DFT results

Stillinger-Weber (force field) run on GaN, +2.4% biaxial strain in the (0001) plane finished: lowest optical phonon at the zone centre (negative if imaginary) = 170.0 cm⁻¹